Computed values

## Ni$_{2}$Ga(10$\bar{1}$2) surface in P6$_{3}$/mmc, #194, NM calculation
r2SCAN results
specific surface energy: 1.80 J/m²

## KGe$_{2}$N$_{3}$(110) surface in Cmc2$_{1}$, #36
r2SCAN results
E$_{vac}$ − E$_{VBM}$: 3.86 eV